{"compound": "Ca2PtAl3", "space_group": "R-3m", "system": "neutral Ca_Al, 24-atom supercell, referenced to the pure elements", "method": "PBEsol", "formation energy [eV]": 1.75}
{"compound": "Sc5GeTe4", "space_group": "I4/m", "method": "PBEsol", "elastic constant C33 [GPa]": 178.6, "elastic constant C44 [GPa]": 26.19, "Poisson's ratio (Hill average)": 0.273, "longitudinal speed of sound in a polycrystal [km/s]": 4.601, "transverse speed of sound in a polycrystal [km/s]": 2.573, "elastic Debye temperature [K]": 297.0}